Calculated properties

amorphous SiO2 with 4.1 OH per nm², carrying the product of O-H* + Ru(dmpd)2 → O-Ru(dmpd)* + Hdmpd, H2 adsorbed, 1.45 nm² cell by ωB97M-V//r2SCAN+rVV10 (remark: not checked against measurements; one patch of a glass that a learned potential made; the precursor's own reaction is doubtful; the slab has a lower form) => molecular ΔE_ads (negative for binding) -0.62 eV